- NiSe$_2$V$_2$O$_{10}$ in P$\bar{1}$: SCAN+rVV10 largest spin moment on one atom 1.656 μB
- Au$_7$AgIn$_6$Sn$_2$ in Pmm2: HISS density of states within about 0.4 eV of the Fermi level 0.279 states/eV per atom
- MnP-type platinum silicide, Ag dopant on a Si site (AgSi), 1/16 substitution: r2SCAN+rVV10 (remark: doubtful: it includes the strain energy of another functional's geometry) substitution energy 0.54 eV
- (10$\bar{1}$0) C14 TiCr$_2$ surface, 8.4 Å thin film: r2SCAN density of states within about 0.2 eV of the Fermi level 1.113 states/eV per atom